First-principles data

crystal & symmetry & system & method & remark & result & experiment \\
\hline
AlGaLa$_{2}$O$_{6}$ & R$\bar{3}$ & on the lattice of In2GaAlO6 & r²SCAN+rVV10 & - & computed band gap 4.4 eV & - \\
4H-zinc monosulfide & P6$_{3}$mc & +2.4% biaxial strain in the (0001) plane & DFT-PBE & - & lowest optical phonon at the zone centre (negative if imaginary) 53.10 cm⁻¹; mean electronic relative permittivity 5.927 & unstrained ZnS (phase not stated): electronic permittivity 5.2 (optical dielectric constant) \\
ScVAs2Br2 & Pm & +1.5% uniaxial strain along [010] & PET-OMAD-S+D3(BJ) (machine-learned potential) & - & volume 21 Å³ per atom & - \\
Cd2SSe & P4/mmm & -1% biaxial strain in the (001) plane & DFT-PBEsol & - & strain normal to the (001) plane 0.735 % & - \\
NbAsBr & P3m1 & - & r²SCAN+rVV10 & - & density of states within about 0.2 eV of the Fermi level 0.656 states/eV per atom; mean Fermi velocity 3.890 10⁵ m/s & - \\
Ag$_{3}$Hg & Pm$\bar{3}$m & on the lattice of HgTi3 & PET-OMAD-S (machine-learned potential) & - & bulk modulus 124 GPa & - \\
AlMnLa$_{2}$O$_{6}$ & P4/mmm & - & PET-OMat-S (machine-learned potential) & - & volume 12 Å³ per atom & - \\
Al$_{5}$Ni$_{3}$FeMg & P3m1 & - & DFT-PBE & - & largest spin moment on one atom 1.280 μB & - \\
TiHfN$_{2}$ & R3m & - & PET-OMAD-S (machine-learned potential) & without LO-TO splitting & highest zone-center phonon 542 cm⁻¹ & - \\
Mn$_{2}$TeSe & P3m1 & - & DFT-HSE06 & - & magnetic moment 2.5 μB per atom & - \\
Ni$_{2}$Cd$_{4}$O$_{7}$ & Cmce & - & PBE+U & - & largest spin moment on one atom 1.420 μB & - \\
rock-salt InN & Fm-3m & - & GFN1-xTB (tight binding) & - & shear modulus (Hill average) 72.02 GPa; Young's modulus (Hill average) 181.1 GPa; elastic constant C11 287.8 GPa; elastic constant C12 42.33 GPa; elastic constant C44 49.64 GPa; Poisson's ratio (Hill average) 0.257 & - \\
corundum-type diindium trisulfide & - & - & PET-MAD-S 1.6 (machine-learned potential) & - & energy relative to the I41/amd structure 27.48 meV/atom & - \\
germanium disulphide (GeS$_{2}$) & P6$_{2}$22 & - & DFT (LDA) & - & hole mass (harmonic mean over directions) 1.085 m_e & - \\
TaTiN$_{2}$ & P$\bar{3}$m1 & - & DFT-PBEsol & - & volume 10 Å³ per atom & - \\
GeSi$_{7}$ & Cmm2 & - & DFT-PBE & - & lattice constant a 3.890 Å; lattice constant b 9.501 Å; lattice constant c 9.559 Å; density 2.531 g/cm³; mean distance to the nearest neighbour 2.372 Å; shortest distance from Si to its first shell of neighbours 2.360 Å & - \\
CdHgSeTe & P3m1 & - & MACE-MPA-0 (machine-learned potential) & without LO-TO splitting & highest zone-center phonon 139 cm⁻¹ & - \\
Al$_{3}$P$_{2}$As & P3m1 & - & GFN1-xTB (tight binding) & - & elastic constant C44 29.80 GPa; Poisson's ratio (Hill average) 0.286; Vickers hardness (empirical estimate) 5.214 GPa; longitudinal speed of sound in a polycrystal 6.406 km/s; transverse speed of sound in a polycrystal 3.506 km/s; elastic Debye temperature 418.8 K & - \\
NbHf$_{3}$N$_{4}$ & C2/m & +2.4% biaxial strain in the (010) plane & DFT-PBEsol & - & longest distance from N to its first shell of neighbours 2.350 Å; strain normal to the (010) plane -1.562 % & - \\
α-LiAlO2 & R-3m & +0.5% uniaxial strain along [0001] & rigid-ion Morse (force field) & - & lowest optical phonon at the zone centre (negative if imaginary) 290.8 cm⁻¹ & - \\
Ti$_{2}$Mg$_{3}$O$_{7}$ & Cmc2$_{1}$ & +1.2% biaxial strain in the (001) plane & rigid-ion Morse (force field) & - & volume 10 Å³ per atom & - \\
caesium (Cs) & P6$_{3}$/mmc & - & DFT-PBE & - & density of states within about 0.2 eV of the Fermi level 1.269 states/eV per atom; mean Fermi velocity 5.260 10⁵ m/s & - \\
MoSi$_{2}$C$_{3}$ & P6$_{3}$mc & - & DFT-r2SCAN & - & computed band gap 0.0 eV & - \\
VS2 & - & sheet, on the lattice of TaS2 & WC & without LO-TO splitting & highest zone-center phonon 360 cm⁻¹ & - \\
wurtzite copper monochloride & P6$_{3}$mc & +1.6% uniaxial strain along [1-100], other dimensions held & GFN1-xTB (tight binding) & - & hole mass (harmonic mean over directions) 2.794 m_e; energy relative to the unstrained cell 1.257 meV/atom; uniaxial stress, positive in tension 1.206 GPa & unstrained CuCl (F-43m): hole mass 2 m_e (from emission band temperature shift, exciton-electron collision emission) \\
PtRbCsCl$_{6}$ & F$\bar{4}$3m & at 6 GPa & DFT (LDA) & - & volume 22 Å³ per atom & - \\
Ag4CuAuIn2 & Pmm2 & - & SevenNet-0 (machine-learned potential) & - & formation energy 0.0 eV per atom & - \\
Mn$_{4}$CdS$_{5}$ & R$\bar{3}$m & -0.75% biaxial strain in the (0001) plane & DFT-PBEsol & - & volume 16 Å³ per atom & - \\
InLi$_{4}$Ge & P$\bar{6}$m2 & - & PET-MAD-S 1.6 (machine-learned potential) & - & volume 17 Å³ per atom & - \\
ReMoS$_{2}$Se$_{2}$ & Pm & +1.2% biaxial strain in the (001) plane & PBE+D3(BJ) & - & volume 19 Å³ per atom & - \\
Sc3BBi & Pm-3m & - & DFT-PBE & - & density of states within about 0.2 eV of the Fermi level 0.561 states/eV per atom & - \\
In$_{2}$Ca$_{3}$As$_{4}$ & Pnnm & - & SevenNet-0 (machine-learned potential) & - & formation energy -0.8 eV per atom & - \\